Crystal & Case & Functional & net Bader charge of the reacting Ru atom at the TS [e] & net Bader charge of the reacting C atom at the TS [e] & net Bader charge of the reacting H atom at the TS [e] \\
\hline
Ru(0001) (clean surface) & reaction SiMe3(NHSiMe3) → C6H18NSi2* + H* (by C-H scission; SiMe3(NHSiMe3) = hexamethyldisilazane), 1.01 nm² cell & r2SCAN+rVV10 & 0.07 & -0.96 & -0.03 \\